{"formula": "Y2PtAg", "sg": "P4/mmm", "case": "(110) surface, 7.4 Å film", "xc": "PET-OMAD-S (machine-learned potential)", "γ_surf [J m⁻²]": 0.99}
{"formula": "trigonal KCaSbI6", "sg": "No. 149", "case": "(11-20)-oriented surface, thickness t = 15.7 Å", "xc": "AM05", "remark": "doubtful: it includes the strain energy of another functional's geometry", "γ_surf [J m⁻²]": 0.14}